Calculated properties

| Crystal | Space group | Functional | Enthalpy of formation [eV per atom] |
|---|---|---|---|
| C2H2CaO4 | P43212, tetragonal | r²SCAN+rVV10 | -1.59 |
| Bi4AuAg3Ba2 | P-4m2, tetragonal | r²SCAN+rVV10 | -0.48 |
| GaFeTa | Imma, orthorhombic | r²SCAN | -0.25 |
| Eu3Ge2As4 | P21/c | r²SCAN+rVV10 | -0.99 |
| SmRu2Ge2 | I4/mmm | r²SCAN | -0.72 |
| Al2Rh4MnMg | P4/mmm, tetragonal | r²SCAN | -0.88 |
| AlZn | R-3m, rhombohedral | r²SCAN | 0.02 |
| FrNiTiOF5 | Imma | r²SCAN+U | -3.05 |
| Sn6PdBa | P4/mmm, tetragonal | r²SCAN | -0.29 |
| UCeBa2O6 | I4/m, tetragonal | r²SCAN+U | -3.54 |
| AlCuPd2 | Fm-3m, cubic | r²SCAN | -0.63 |
| PbAgTlF6 | P42nm, tetragonal | r²SCAN | -1.98 |
| Tl3At2Br | Immm, orthorhombic | r²SCAN+rVV10 | -0.68 |
| Zn4Ag3MgSr2 | P-4m2, tetragonal | r²SCAN | -0.19 |
| MnK3S3 | P21/c, monoclinic | r²SCAN+rVV10 | -1.25 |
| MnCoLi4O6 | C2, monoclinic | r²SCAN+U | -1.94 |